First-principles data

orthorhombic CuAgC4N6 (Amm2, orthorhombic), +1% biaxial strain in the (001) plane by DFT (PBEsol) (remark: doubtful) → harmonic mean of the directional hole effective masses 3.284 m0
CdAl4SbAs3Se (Pm), +0.75% biaxial strain in the (100) plane by DFT (PBEsol) → harmonic mean of the directional hole effective masses 0.264 m0, strain energy E_s 1.074 meV/atom, mean in-plane stress (negative in compression) 0.957 GPa
cubic Sr2UZnO6 (Fm-3m, cubic) by DFT (PBEsol) (remark: doubtful) → harmonic mean of the directional hole effective masses 1.265 m0
tetragonal AgAl3In2Se8 (P-4, tetragonal) by HLE16 → harmonic mean of the directional hole effective masses 1.347 m0, median ħω of optical transitions 6.052 eV
β-KrF2 by rVV10 → harmonic mean of the directional hole effective masses 2.091 m0
rhombohedral Rb2InBiBr6 (R3, rhombohedral) by r2SCAN meta-GGA → harmonic mean of the directional hole effective masses 0.233 m0
orthorhombic ordered K0.5Li0.5NbO3 (Amm2, orthorhombic) by MS0 → harmonic mean of the directional hole effective masses 1.602 m0
rhombohedral MgCd2Sn2S5 (R-3m, rhombohedral) by DFT (PBEsol) (remark: doubtful: the gap is so narrow that the bands may be inverted) → harmonic mean of the directional hole effective masses 0.376 m0